r²SCAN gives TaNi (R3̄m, #166) (remark: the magnetic order is undecided) a total magnetic moment per atom of 0.13 μ_B/atom.
r2SCAN+D4 gives Bi₂Se₂S (R3̄m, #166) a total magnetic moment per atom of 0.00 μ_B/atom.
r²SCAN predicts that Pt₂GeBi₃ (Pm, #6) has a total magnetic moment per atom of 0.00 μ_B/atom.
r²SCAN gives RbC4O3N2H4Cl (P21/c) a total magnetic moment per atom of 0.00 μ_B/atom.
r2SCAN+rVV10 gives BaYCuTe₃ (Cmcm, #63) a total magnetic moment per atom of 0.00 μ_B/atom.
r²SCAN gives BaZn2As2 (P-3m1) a total magnetic moment per atom of 0.00 μ_B/atom.
HSE06+D3 predicts that CdGaSbS (Pca2₁, #29) has a total magnetic moment per atom of 0.00 μ_B/atom.
r2SCAN+rVV10 gives BaAgPb₄ (Cmcm, #63) a total magnetic moment per atom of 0.00 μ_B/atom.
HSEsol gives BaCdS2 (Pnma) a total magnetic moment per atom of 0.00 μ_B/atom.
r²SCAN predicts that Ti5Si2Sb (I4/mcm) has a total magnetic moment per atom of 0.00 μ_B/atom.
r²SCAN gives In₁₂Ga₄Ir₂O₁₅ (Pnn2, #34) a total magnetic moment per atom of 0.00 μ_B/atom.
r²SCAN gives Mg4V2O9 (P-3c1) a total magnetic moment per atom of 0.00 μ_B/atom.
r²SCAN gives BaSi₂ (P6/mmm, #191) a total magnetic moment per atom of 0.00 μ_B/atom.
r²SCAN predicts that Pd₆Au₂Al (C2/m, #12) has a total magnetic moment per atom of 0.00 μ_B/atom.
r²SCAN predicts that Zr3Pd12Zn (P4/mmm) has a total magnetic moment per atom of 0.00 μ_B/atom.
OFR2 predicts that Ni₃Pd₄ (C2/m, #12) has a total magnetic moment per atom of 0.53 μ_B/atom.
r²SCAN predicts that Na₂UW₂O₁₀ (P1̄, #2) has a total magnetic moment per atom of 0.00 μ_B/atom.
r2SCAN+rVV10 gives Sr₂Sc₂Sn₂O (I4/mmm, #139) a total magnetic moment per atom of 0.00 μ_B/atom.
r²SCAN gives Ce₂Ni₃Ga₅ (Ibam, #72) a total magnetic moment per atom of 0.00 μ_B/atom.
r²SCAN predicts that Pd₁₄AgSb (P4/mmm, #123) has a total magnetic moment per atom of 0.00 μ_B/atom.
r2SCAN+D4 gives Nd3GaC3 (Pmma) (remark: 4f moments left out) a total magnetic moment per atom of 0.00 μ_B/atom.
r2SCAN+rVV10 gives V₂P₄S₁₃ (P1̄, #2) a total magnetic moment per atom of 0.00 μ_B/atom.
r²SCAN gives Mg4CdTe5 (P3m1) a total magnetic moment per atom of 0.00 μ_B/atom.
r2SCAN+rVV10 predicts that GaSiO₃ (P1, #1) has a total magnetic moment per atom of 0.00 μ_B/atom.
r2SCAN+rVV10 gives Cd₁₂Zn₃SiSe₁₆ (I4̄3m, #217) a total magnetic moment per atom of 0.00 μ_B/atom.
r2SCAN+U+rVV10 predicts that MnNbCl6 (P-31c) (remark: the magnetic order is undecided) has a total magnetic moment per atom of 0.75 μ_B/atom.
r2SCAN+D4 predicts that SbS2 (C2/m) has a total magnetic moment per atom of 0.00 μ_B/atom.
r²SCAN gives Mn₂Co₃Ge (P3̄m1, #164) a total magnetic moment per atom of 1.50 μ_B/atom.
HSE06+D3 predicts that Cu₂ZnSiSe₄ (I4̄, #82) has a total magnetic moment per atom of 0.00 μ_B/atom.
GGA-PBEsol gives Sr₅Bi₃ (P6₃/mcm, #193) (remark: the magnetic order is undecided) a total magnetic moment per atom of 0.10 μ_B/atom.
GGA-PBEsol gives Ni₄Cu₅ (I4/mmm, #139) (remark: the magnetic order is undecided) a total magnetic moment per atom of 0.06 μ_B/atom.
DFT-LDA gives La₄CoIn (C2/m, #12) a total magnetic moment per atom of 0.00 μ_B/atom.